Task: estimate the r2SCAN meta-GGA result for B2Ni7Tb3 (P63/mmc).
Answer: electron occupation of the 5d subshell per terbium atom 2.4, centroid of the occupied Tb 5d PDOS (EF = 0) -2.81 eV, electron occupation of the 3d subshell per nickel atom 8.8, centroid of the occupied Ni 3d PDOS (EF = 0) -2.42 eV, electron occupation of the 2p subshell per boron atom 2.7 and centroid of the occupied B 2p PDOS (EF = 0) -4.46 eV

Q: What does HSE06 hybrid DFT give for MnPaBr6 (R-3)?
A: The calculated band gap Eg is 3.16 eV.

Q: What does r2SCAN meta-GGA give for B4NiTi (P6/mmm)?
A: The electron occupation of the 3d subshell per titanium atom is 2.9, the centroid of the occupied Ti 3d PDOS (EF = 0) is -3.81 eV, the electron occupation of the 3d subshell per nickel atom is 8.7, the centroid of the occupied Ni 3d PDOS (EF = 0) is -3.00 eV, the electron occupation of the 2p subshell per boron atom is 2.6 and the centroid of the occupied B 2p PDOS (EF = 0) is -5.91 eV.

Task: estimate the r2SCAN+rVV10 result for K2BaMgBr6 (P21/c).
Answer: E_form -2.02 eV atom⁻¹

Q: What does r2SCAN+rVV10 give for AcAgRaTe3 (Cmcm)?
A: The energy above the hull (EAH) is 0.0 meV/atom, the cohesive energy is 4.24 eV atom⁻¹, the density is 7.09 g/cm³ and the formation energy E_f calculated with spin–orbit coupling (SOC) is -1.528 eV atom⁻¹.

Task: estimate the r2SCAN meta-GGA result for Al2Mo2V5 (P-1).
Answer: plasma energy ħω_p 2.48 eV, √⟨v_F²⟩ 2.01 ×10⁵ m/s, product of resistivity and mean free path 17.4 ×10⁻¹⁶ Ω m², smallest principal plasma frequency 2.07 eV, highest plasma frequency ωp in any direction 2.93 eV and ρλ product along the best axis 13.0 ×10⁻¹⁶ Ω m²

Q: What does r2SCAN+U+rVV10 shifted to the HSE06 gap give for Br4Cs2F2V (C2/m)?
A: The long-wavelength refractive index is 1.88, the clamped-ion dielectric permittivity ε(∞) is 3.52, the n at 589 nm is 1.98, the long-wavelength birefringence is 0.178, the birefringence Δn at 589 nm is 0.258 and the direct absorption onset at α = 1 μm⁻¹ is 2.48 eV.

Task: estimate the r2SCAN+rVV10 result for ordered KTe0.5Se1.5 (P21/c).
Answer: E_form -0.83 eV atom⁻¹

Q: What does r2SCAN meta-GGA give for Ru2Si2Yb (I4/mmm)?
A: The C_abs/V of a small sphere in water (400–700 nm) is 19 μm²/μm³ and the C_abs/V of a small sphere in water (700–1350 nm) is 7.6 μm²/μm³.

Task: estimate the r2SCAN meta-GGA result for AgCMnY2 (P4/mmm).
Answer: NN Mn–C separation 1.96 Å, NN Y–C separation 2.49 Å and NN Y–Ag separation 3.17 Å

Task: estimate the r2SCAN meta-GGA result for Nd3Zn11 (Immm).
Answer: electron occupation of the 5d subshell per neodymium atom 3.1, centroid of the occupied Nd 5d PDOS (EF = 0) -2.05 eV, electron occupation of the 3d subshell per zinc atom 10 and centroid of the occupied Zn 3d PDOS (EF = 0) -7.42 eV

Task: estimate the r2SCAN meta-GGA result for CaPPt (I41md).
Answer: average QTAIM atomic volume of Ca 12.9 Å3, average QTAIM atomic volume of Pt 25.0 Å3 and average QTAIM atomic volume of P 20.7 Å3

Q: What does r2SCAN meta-GGA give for IrLi2O6Tl2 (C2/m)?
A: The average QTAIM atomic volume of Li is 3.4 Å3, the average QTAIM atomic volume of Tl is 18.4 Å3, the average QTAIM atomic volume of Ir is 11.4 Å3 and the average QTAIM atomic volume of O is 14.6 Å3.

Q: What does r2SCAN meta-GGA give for AgMg4Pd (P4/mmm)?
A: The E_form is -0.33 eV atom⁻¹.

Q: What does r2SCAN meta-GGA give for BNbPt (Cmcm)?
A: The resistivity × MFP, worst axis is 24.8 ×10⁻¹⁶ Ω m².

Task: estimate the r2SCAN meta-GGA result for Ge3ZnZr5 (P63/mcm).
Answer: electron occupation of the 4d subshell per zirconium atom 3.2, centroid of the occupied Zr 4d PDOS (EF = 0) -1.79 eV, electron occupation of the 3d subshell per zinc atom 9.9, centroid of the occupied Zn 3d PDOS (EF = 0) -7.52 eV, electron occupation of the 4s subshell per germanium atom 1.4 and centroid of the occupied Ge 4s PDOS (EF = 0) -8.76 eV